{"compound": "gaseous RuH(iPr-amd)(CO)2⁻", "system": "doublet, anion of: dicarbonyl(N,N'-diisopropylacetamidinato)hydridoruthenium", "method": "ωB97X-D3(BJ)", "Hirshfeld spin density on the terminal H of the central Ru atom": 0.01, "Hirshfeld spin population on the N,N'-diisopropylacetamidinato ligand": 0.11, "lowest integrated Hirshfeld spin density on a single carbonyl ligand": 0.14, "highest Hirshfeld spin population on one carbonyl ligand": 0.19}